Computed values

According to GGA-PBEsol, diffusion of the Ni self-interstitial along the Σ9 (221)[1-10] symmetric tilt grain boundary in CsCl-type NiAl (remark: not checked against measurements; a path might leave an antisite behind; may depend on the cell's width) has a migration barrier (along [11-4]) of 2.73 eV, a migration barrier in the easiest direction minus the bulk's of 1.39 eV and a migration barrier in the easiest direction minus the bulk's, plus the segregation energy of -2.50 eV.